Simulation summary

fluorine replacing one silicon atom in the topmost atomic plane of the nickel/silicon-terminated (010) surface of NiSi (indexed with b < a < c, F off-site after relaxation) was studied in RPBE on rescaled rev-vdW-DF2 geometries (remark: the same calculation in rev-vdW-DF2 missed its lab check on pure metals; metastable, as the impurity lies lower away from the site), where its ΔE for host + HF(g) → host with F replacing one Si + ½ H₂(g) + Si(s) equals 0.37 eV and its segregation energy relative to the equivalent site 5.0 Å below the surface (negative if this site is favored) equals -2.58 eV.

N in place of one Ta atom 4.0 Å below the Al-terminated Al3Ta(110) surface (N relaxes off the site) was studied in RPBE on rescaled rev-vdW-DF2 geometries (remark: the same calculation in rev-vdW-DF2 missed its lab check on pure metals), where its substitution energy E_sub with NH₃ gas minus 3/2 H₂ as the N reservoir and solid Ta as the Ta reservoir equals 2.49 eV.

Within RPBE on rescaled rev-vdW-DF2 geometries, Br in place of one Si atom 2.7 Å below the Si-terminated hexagonal MoSi2(10-11) surface (remark: the same calculation in rev-vdW-DF2 missed its lab check on pure metals; metastable, as a structure with a displaced host atom lies lower) is found to have a ΔE for host + HBr(g) → host with Br replacing one Si + ½ H₂(g) + Si(s) of 4.25 eV and a segregation energy relative to the equivalent site 4.5 Å below the surface (negative if this site is favored) of -0.61 eV.

Zn_Al in Al₃Ti(110) (Al-terminated, top-plane site) was studied in RPBE on rescaled rev-vdW-DF2 geometries (remark: the same calculation in rev-vdW-DF2 missed its lab check on pure metals), where its E_f(Zn_Al) with respect to solid Zn and Al equals 0.21 eV and its segregation energy relative to the equivalent site 5.4 Å below the surface (negative if this site is favored) equals -0.29 eV.

the Ir_Si defect in the terminating Si plane of the C54 TiSi₂(111) surface (lattice parameters a < b < c) was studied in r2SCAN+rVV10 on rescaled rev-vdW-DF2 geometries (remark: the same calculation in rev-vdW-DF2 missed its lab check on pure metals; the clean surface is partly reconstructed), where its E_f(Ir_Si) with respect to solid Ir and Si equals 0.73 eV and its segregation energy relative to the equivalent site 4.4 Å below the surface (negative if this site is favored) equals 0.23 eV.

Zr in place of one Al atom in the top plane of the Al/Ir-terminated IrAl(110) surface was studied in RPBE on rescaled rev-vdW-DF2 geometries (remark: the same calculation in rev-vdW-DF2 missed its lab check on pure metals), where its E_f(Zr_Al) with respect to solid Zr and Al equals -0.36 eV and its segregation energy relative to the equivalent site 4.4 Å below the surface (negative if this site is favored) equals -1.02 eV.

B in place of one N atom 2.1 Å below the TiN(100) surface was studied in r2SCAN+rVV10 on rescaled rev-vdW-DF2 geometries (remark: the same calculation in rev-vdW-DF2 missed its lab check on pure metals), where its substitution energy (B taken from gaseous BH3 minus 3/2 H2, N returned to gaseous NH3 minus 3/2 H2) equals 0.56 eV and its segregation energy relative to the equivalent site 4.3 Å below the surface (negative if this site is favored) equals -0.16 eV.

Cl in place of one Sc atom 0.2 Å below the Al/Sc-terminated Al3Sc(111) surface (Cl relaxes off the site) was studied in r2SCAN+rVV10 on rescaled rev-vdW-DF2 geometries (remark: the same calculation in rev-vdW-DF2 missed its lab check on pure metals), where its ΔE for host + HCl(g) → host with Cl replacing one Sc + ½ H₂(g) + Sc(s) equals 0.85 eV and its segregation energy relative to the equivalent site 4.9 Å below the surface (negative if this site is favored) equals -3.81 eV.

Within RPBE on rescaled rev-vdW-DF2 geometries, the Pt_Mo defect 2.5 Å below the Mo(111) surface (remark: the same calculation in rev-vdW-DF2 missed its lab check on pure metals) is found to have an E_f(Pt_Mo) with respect to solid Pt and Mo of 0.52 eV and a segregation energy relative to the equivalent site 5.2 Å below the surface (negative if this site is favored) of 0.00 eV.

Within rev-vdW-DF2, the Sb_Al defect 2.4 Å below the Al(111) surface (remark: this method missed its lab check on pure metals) is found to have a substitution energy E_sub with SbH₃ gas minus 3/2 H₂ as the Sb reservoir and solid Al as the Al reservoir of -0.56 eV and a segregation energy relative to the equivalent site 4.7 Å below the surface (negative if this site is favored) of -0.10 eV.

a single Al_Si defect 1.9 Å beneath the Si-terminated PtSi(011) surface (b < a < c setting) was studied in RPBE on rescaled rev-vdW-DF2 geometries (remark: the same calculation in rev-vdW-DF2 missed its lab check on pure metals), where its E_f(Al_Si) with respect to solid Al and Si equals -0.54 eV and its segregation energy relative to the equivalent site 5.1 Å below the surface (negative if this site is favored) equals 0.26 eV.

Within BEEF-vdW on rescaled rev-vdW-DF2 geometries, Ir(111) with one top-layer Ir atom replaced by F (relaxed F position: off-site) (remark: the same calculation in rev-vdW-DF2 missed its lab check on pure metals) is found to have a ΔE for host + HF(g) → host with F replacing one Ir + ½ H₂(g) + Ir(s) of 1.56 eV and a segregation energy relative to the equivalent site 4.4 Å below the surface (negative if this site is favored) of -2.95 eV.